First-principles data

| formula | symmetry | functional | V/N [A^3/atom] |
|---|---|---|---|
| BiTlPo2 | R-3m | r2SCAN+rVV10 | 36.6 |